DFT results

| Formula | Space group | System | Method | Remark | Result |
|---|---|---|---|---|---|
| Sn$_4$SSe$_2$Te | #12 | - | r²SCAN | - | softest optical mode frequency at q = 0 (negative if unstable) -76.61 cm^-1 |
| hafnium zirconate | #7 | - | PBEsol | - | softest optical mode frequency at q = 0 (negative if unstable) 112.9 cm^-1 |
| Ga7N2P2As3 | R3m | - | PET-OMat-S (machine-learned potential) | - | softest optical mode frequency at q = 0 (negative if unstable) 36.57 cm^-1 |
| Ca$_2$Pd$_3$Si | #166 | - | HISS | - | softest optical mode frequency at q = 0 (negative if unstable) 75.24 cm^-1 |
| B$_4$CO$_4$ | #82 | under 10 GPa pressure | PBEsol | - | softest optical mode frequency at q = 0 (negative if unstable) 490.2 cm^-1; Tr(κ$_L$)/3 at 300 K 209.9 W/mK; 300 K lattice thermal conductivity (LTC) transverse to the c axis 209.8 W/mK; κ$_L$ along the c axis at 300 K 210.2 W/mK; isotopically pure lattice thermal conductivity κ$_{pure}$ at 300 K, averaged over x, y and z 228.6 W/mK |
| 2H-elemental silver | - | [0001], [11$\bar{2}$0] shear strain component = +2.25% | EAM (force field) | - | softest optical mode frequency at q = 0 (negative if unstable) 77.42 cm^-1 |
| L12 AuCu$_3$ | - | - | PBEsol | - | softest optical mode frequency at q = 0 (negative if unstable) 124.5 cm^-1 |
| Al2NP | Pmn21 | -2% biaxial strain in the (001) plane | r²SCAN | - | softest optical mode frequency at q = 0 (negative if unstable) 105.8 cm^-1; Tr(κ$_L$)/3 at 300 K 42.28 W/mK; isotopically pure lattice thermal conductivity κ$_{pure}$ at 300 K, averaged over x, y and z 42.29 W/mK |
| monoclinic aluminium niobate | #12 | ε_[010] = +1.5%, uniaxial | PBEsol | - | softest optical mode frequency at q = 0 (negative if unstable) 112.5 cm^-1; average high-frequency dielectric constant 4.202; n$_∞$ (orientational average) 2.050 |
| GaAsSiO | #129 | with the lattice vectors of CrAsSiO | CHGNet 0.3.0 (machine-learned potential) | doubtful: it relaxed to a cell whose proportions differ from the given one's by over 8% | softest optical mode frequency at q = 0 (negative if unstable) 25.46 cm^-1 |
| MgZnSSe | #160 | +3% biaxial strain parallel to (10$\bar{1}$0) | r²SCAN | - | softest optical mode frequency at q = 0 (negative if unstable) 41.84 cm^-1; average high-frequency dielectric constant 4.939; n$_∞$ (orientational average) 2.223 |
| Rb$_2$Pd$_3$Se$_4$ | #69 | - | rev-vdW-DF2 | - | softest optical mode frequency at q = 0 (negative if unstable) 54.99 cm^-1 |